First-principles data

crystal & symmetry & system & functional & VBM depth below vacuum [eV] \\
\hline
magnesium cobalt sulfide (MgCo$_{2}$S$_{4}$) & Fd$\bar{3}$m, no. 227 & (100) slab, terminated by half a layer of Mg over 2 S, from the bulk band edges & r²SCAN & 6.34 \\